Calculated properties

InGaTe (space group P2₁/m, #11) by DFT-HSE06 -> computed VBM–CBM gap 0.00 eV
Sr₂Pt₂Cd (space group Immm, #71) by DFT-r2SCAN -> E_f -0.81 eV/atom
Ca₂SnO₄ (space group Pbca, #61) by DFT-HSE06 -> E_f -2.49 eV/atom
Sc₃IrSi₃ (space group Pnma, #62), (103) face by DFT-r2SCAN -> E_surf 1.71 J/m^2
ZnSO₄ (space group I4̄, #82), (001) face by r2SCAN+rVV10 -> E_surf 0.72 J/m^2
BiGa₂₆N₂₇ (space group Fm3̄m, #225) by r2SCANh -> ρ 7.69 g cm⁻³, decomposition energy ΔEd (compound minus competing phases) 542 meV atom⁻¹
ZnGaSnSb₃ (space group C222₁, #20) by r2SCAN+rVV10 -> E_f -0.12 eV/atom
1T-Sc₂CCl₂ (space group P3̄m1, #164) by r2SCAN+rVV10 -> shear modulus G 30 GPa, Young's modulus of elasticity 74 GPa